| crystal | space group | functional | remark | mean electron effective mass [m_e] |
|---|---|---|---|---|
| YNbO4 | P2/c, No. 13 | DFT-PBEsol | - | 1.84 |
| CuNCO | Cmcm | DFT (LDA) | - | 0.52 |
| HgIn2SnI4 | C2/m, No. 12 | DFT-HSE06 | - | 0.32 |
| NaGeAs | P3m1, No. 156 | DFT-r2SCAN | - | 0.24 |
| MoW3O12 | Cm | DFT-r2SCAN | doubtful | 0.43 |
| BeCu2I4 | I-42m, No. 121 | TM | - | 0.28 |
| AuAlS2 | R-3m, No. 166 | DFT (LDA) | - | 0.29 |
| In4AlP5 | R3m | DFT-r2SCAN | - | 0.10 |
| Ta2S5 | C2/c | DFT-PBEsol | doubtful | 0.25 |
| Cs6OTe2 | P-3m1, No. 164 | DFT-r2SCAN | - | 0.38 |
| CdZn5S3Se3 | P3m1, No. 156 | DFT-r2SCAN | - | 0.16 |
| In4Bi3SbS4 | P1, No. 1 | r2SCAN+D3(BJ) | - | 0.16 |
| SnGe2S5Te | P1, No. 1 | r2SCAN+D3(BJ) | doubtful | 0.38 |
| Rb2YScS4 | P2/m | DFT-PBEsol | doubtful | 0.61 |
| Zn3Al3SbAs2Se3 | Cm, No. 8 | r2SCAN+D3(BJ)-ATM | - | 0.15 |
| KRbCl2F2 | Cmcm | PBEsol+D3 | - | 1.49 |
| InGaScP3 | P63mc, No. 186 | DFT-r2SCAN | - | 0.55 |
| Cs3RbAs4H4 | P1, No. 1 | TASK | - | 0.82 |
| GaAl4P5 | I-4m2 | mBJ | doubtful | 0.37 |
| KSrSCl | R3m | TASK | - | 0.69 |
| AgCuCdGeS4 | I-4 | DFT-r2SCAN | - | 0.14 |
| BeCd2Zn5Te8 | R3m, No. 160 | DFT-PBEsol | - | 0.09 |
| Sc2BiAsO6 | R3m, No. 160 | DFT-PBEsol | - | 0.69 |
| In4AlP2As3 | R3m, No. 160 | DFT-HSE06 | - | 0.07 |